PW6B95-D3(BJ)//ωB97X-D3(BJ) run on intermediate complex in the ligand exchange CoCl2 + Al(CH3)3 → Co(CH3)Cl + Al(CH3)2Cl in the gas phase, quartet, with both the old and the new bonds (remark: not checked against measurements) finished: enthalpy relative to the separated reactants at 298 K = -136.4 kJ mol⁻¹
r2SCAN+rVV10 run on •Al≡N3 center near the Si3N4 interface with polar Al0.25Ga0.75N surfaces, 0.7 Å into the Al0.25Ga0.75N from interface 1, the metal face, (0001), of Al0.25Ga0.75N against Si3N4, total charge 0, reaction: Al• + H2 → Al-H + H (remark: one path at one site in one model; the H2 is bound to the site; the released atom ends up bonded, not free; not checked against measurements) finished: forward reaction barrier = 0.51 eV, reverse energy barrier = 1.22 eV, energy difference between final and initial states, E_f − Ei = -0.71 eV
B2GP-PLYP-D3(BJ)//ωB97X-D3(BJ) run on the gas-phase dissociative electron attachment e⁻ + SiH3Ph → SiH3 + Ph⁻ (remark: not checked against measurements) finished: thermochemical reaction threshold ΔE(0 K) = 3.11 eV
ωB97M-V/SMD//B3LYP-D4 run on aqueous cleavage of the Si-N bond of SiF2-NH in the ring SiF2NH(SiH2NH)2 (a cluster model of silicon nitride) by water, associative reaction in pure water with 3 more waters included explicitly (remark: this method missed its lab check; the change with temperature is unreliable; ωB97M-V's Si-N barriers are far below those from measured etch rates) finished: largest free energy barrier at 80 °C measured from the reactants or any preceding minimum = 67.4 kJ mol⁻¹, log10 of the pseudo-first-order Eyring rate constant per bond in s⁻¹ at 80 °C in pure water = 2.9, largest free energy barrier at 160 °C measured from the reactants or any preceding minimum = 82.9 kJ mol⁻¹, log10 of the pseudo-first-order Eyring rate constant per bond in s⁻¹ at 160 °C in pure water = 3.0
ωB97M-V/C-PCM//B3LYP-D4 run on Si–Cl bond scission in SiCl3-Cl by F⁻(aq), 3 additional explicit H₂O, etchant at 1 mol L⁻¹, associative reaction path (remark: this method missed its lab check) finished: ΔG of the reactant complex vs. separated reactants (25 °C) = 41.7 kJ mol⁻¹, free energy of the adduct intermediate relative to the isolated reactants at 25 °C = -42.7 kJ mol⁻¹, ΔG_TS2 relative to the free reactants (Si-Cl breaking, T = 25 °C) = -31.1 kJ mol⁻¹, ΔGPC relative to isolated reactants (T = 25 °C) = -85.1 kJ mol⁻¹
RPBE on rescaled r2SCAN geometries run on TiN (space group Fm-3m), B trapped at a vacancy of N, B next to 6 Ti, including the vacancy's formation, B taken from α-rhombohedral B, removed N referred to the pure element (remark: not checked against measurements) finished: solution energy without ZPE correction = 1.95 eV
HSE06 on r2SCAN geometries run on amorphous In-Ga-Zn oxide (In:Ga:Zn = 2:1:1), O atom (bonded to 2 In, 1 Ga and 1 Zn; 3.84 Å from the defect) at an O vacancy (charge +2; the missing O was bonded to 4 In; nearest metals In at 2.1 Å, In at 2.5 Å, In at 2.6 Å, In at 2.7 Å and Zn at 3.6 Å) (remark: such values missed their lab check; a learned potential made the glass) finished: ¹⁷O quadrupolar coupling constant C_Q = 2.67 MHz
LAK on r2SCAN geometries run on amorphous InZnO_x (In/Zn = 1/1), O atom (bonded to 2 In and 2 Zn at 1.95 to 2.28 Å), pristine, quenched model 4 (remark: such values missed their lab check; a learned potential made the glass; the sign means little, as η is near 1) finished: ¹⁷O quadrupolar coupling constant C_Q = -1.78 MHz
LDA run on wurtzite Al0.75Sc0.25N with C and O substituting for 2.08% and 2.08% of the anions, respectively, zero external stress, random alloy modelled by one Al36Sc12CN46O SQS, no domain walls (remark: not checked against measurements) finished: piezoelectric stress coefficient e33 = 2.66 C m⁻², piezoelectric stress coefficient e31 = -0.82 C m⁻², piezoelectric stress coefficient e15 = -0.28 C m⁻², effective piezoelectric stress coefficient e31,f of a clamped film = -2.44 C m⁻²
r2SCAN+rVV10//rev-vdW-DF2 run on H abstraction from adsorbed cyclo[CH(SiH3)CHCHCHCH] giving adsorbed cyclo[CH(SiH2)CHCHCHCH] and adsorbed H on Si-terminated C54-TiSi2(111) (remark: the same calculation in rev-vdW-DF2 missed its lab check) finished: Ea from the adsorbed reactant = 0.10 eV, ETS − E(gas-phase reactant) = -0.57 eV
HSE06 ΔSCF on r2SCAN+rVV10 geometries run on β-Si3N4(0001) slab terminated by 6.0 NH2 and 6.0 NH per square nanometer of surface, B atom (bonded to 3 F, and to N of the surface) of intact adsorbed BF3, adsorbed at a surface density of 0.67 × 10¹⁴ per cm² (remark: not checked against measurements) finished: B 1s chemical shift referenced to the boron atom bonded to 3 F in the free BF3 molecule = -5.34 eV
transition-state theory on RPBE//r2SCAN+rVV10 run on Br-covered Si(001)-2×1, reaction H2(g) + Br* → H* + HBr(g) (exchange with a surface group; the two bonds swap partners) at a surface Si atom, 2.36 nm² cell (remark: not checked against measurements) finished: log₁₀ of the rate of crossing the barrier from the gas, per free site, in s⁻¹, at p = 1 Torr and T = 400 °C = -14.1, log₁₀ of the rate of crossing the barrier from the gas, per free site, in s⁻¹, at p = 1 Torr and T = 600 °C = -9.9, log₁₀ of the rate of crossing the barrier from the gas, per free site, in s⁻¹, at p = 1 Torr and T = 800 °C = -7.3, log₁₀ of the rate of crossing the barrier from the gas, per free site, in s⁻¹, at p = 1 Torr and T = 1000 °C = -5.5
harmonic transition-state theory on optB88-vdW//rev-vdW-DF2 run on reaction Ru(acac)2(CO)2* + O* → Ru(acac)(CO)2* + CH3C(O)2CHC(CH3)O* on Ru(10-15), acac: acetylacetonate (remark: the same calculation in rev-vdW-DF2 missed its lab check on barriers; a much lower path may exist; DFT didn't follow the whole path) finished: log10 of the forward rate constant in site⁻¹ s⁻¹ at 200 °C and unit coverages = -2.0, log10 of the forward rate constant in site⁻¹ s⁻¹ at 300 °C and unit coverages = 0.6, log10 of the forward rate constant in site⁻¹ s⁻¹ at 400 °C and unit coverages = 2.4, lg(k_rev/s⁻¹) at 300 °C, site-normalised, unit coverages = -14.8
RPBE//r2SCAN+rVV10 run on initially bare Ir(111), after adsorbing 5.2 Cl per nm², 0.76 nm² cell (remark: r2SCAN+rVV10 missed its lab check on level shifts) finished: φ = 4.67 eV, work function shift with respect to the unmodified surface = -0.69 eV
RPBE//rev-vdW-DF2 run on atomic H adsorbed on Sc/Si-terminated ScSi(010) (axes c < a < b) (remark: the same calculation in rev-vdW-DF2 missed its lab check) finished: formation energy relative to H2(g) = -0.30 eV
ωB97X-D3(BJ) run on gaseous SnMe3(CH2Ph)⁺, doublet, cation of: (benzyl)trimethyltin finished: Hirshfeld atomic charge of Sn = 0.61 e, least positive Hirshfeld group charge among the methyl ligands = -0.04 e, highest signed partial charge on one Me ligand (Hirshfeld partitioning) = -0.02 e, Hirshfeld charge on the benzyl ligand = 0.49 e, Hirshfeld spin population on the Sn atom = 0.11, lowest Hirshfeld ligand spin population ρs(CH3) = 0.01
HSE06 run on HfO2/SiO2/Si(110), Si dangling bond (backed by three Si, a centre of the Pb family) near the interface, 0.9 Å into the Si from interface 1, the upper (110) face of Si against SiO2, total charge 0, reaction: Si• + H2 → Si-H + H (remark: one path at one site in one model; the released atom ends up bonded, not free; this method missed its lab check) finished: IS energy referenced to the separated reactants, neutral dangling bond and gas-phase H2 = 0.45 eV, ETS − E(DB⁰) − E(H2, gas) = 1.81 eV, final-state energy relative to the isolated neutral dangling bond and gas-phase H2 = 0.84 eV, reaction energy from isolated reactants to isolated products = 1.53 eV
PBE0-D3(BJ) run on gaseous Zr(nPr)Cl3 finished: dipole moment = 2.93 D, E_HOMO = -7.80 eV, calculated ΔE_HOMO-LUMO = 5.61 eV, E_ZPVE = 251.0 kJ mol⁻¹, standard entropy S° at 298 K = 450 J/(mol K), harmonic ν̃ of the most intense IR band = 406 cm^-1
optB88-vdW//rev-vdW-DF2 run on dissociation of adsorbed CH3C(O)CCCH2 into adsorbed CH3CCCCH2 and adsorbed O on the Ru/Si-terminated (110) surface of CsCl-type RuSi (remark: not checked against measurements) finished: reaction energy E_rxn, non-interacting separate adsorbates = 0.39 eV
LAK on r2SCAN geometries run on amorphous 2:2:1 indium-gallium-zinc oxide, O atom (bonded to 2 In and 1 Ga at 1.82 to 2.11 Å), pristine, quenched model 6 (remark: such values missed their lab check; a learned potential made the glass) finished: ¹⁷O quadrupolar coupling constant C_Q = 4.55 MHz
r2SCAN+rVV10 run on α-cristobalite SiO2(101) surface with 4.9 single silanol groups per nm², band of the O-H stretch of OH bonded to Si (the higher in wavenumber of 2 such; 2 modes per cell) at the reacting site after the step Hf-O-H* + HfCl4 → Hf-O-HfCl3* + HCl (earlier: HfCl4 binds at O-H and loses Cl as HCl, then H2O replaces the grafted group's Cl with OH, releasing HCl (three times)), cell area 1.6 nm² (remark: not checked against measurements; the product may have lower forms) finished: IR band intensity per simulation cell (electric field along the surface normal) = 17 km/mol
scalar-relativistic PBE0 run on single gas-phase pair of neutral K and Ga atoms, lowest-energy state found, with respect to the isolated atoms (remark: not checked against measurements) finished: energy relative to the separated atoms at R = 0.2 Å = 10940.1 eV, energy relative to the separated atoms at R = 0.25 Å = 6691.9 eV, energy relative to the separated atoms at R = 0.3 Å = 4314.1 eV, energy relative to the separated atoms at R = 0.35 Å = 2930.8 eV, energy relative to the separated atoms at R = 0.4 Å = 2087.0 eV, energy relative to the separated atoms at R = 0.45 Å = 1535.5 eV
B2GP-PLYP-D3(BJ)//ωB97X-D3(BJ) run on the gas-phase dissociative ionization e⁻ + CF2=CH → C2HF⁺ + F + 2 e⁻, parent molecule: 2,2-difluorovinyl radical (remark: not checked against measurements) finished: thermochemical reaction threshold ΔE(0 K) = 13.70 eV
optB88-vdW//rev-vdW-DF2 run on CH2NCH* → CHNCH* + H* on the Si-terminated CoSi2(111) surface (remark: not checked against measurements) finished: reaction energy E_rxn, non-interacting separate adsorbates = 0.11 eV